Simulation summary

| Compound | Case | Functional | WF [eV] | Shortest interfacial bond length to substrate Ag [Å] | Average Bader charge of the first-layer atoms [e] | Absolute Hirshfeld spin moment per atom of the top layer [μB] | top-layer d-band centroid relative to the Fermi energy [eV] |
|---|---|---|---|---|---|---|---|
| pseudomorphic Ni on Ag(100) | 2 monolayers | r²SCAN+rVV10 | 4.67 | 2.69 | -0.01 | 0.90 | -1.57 |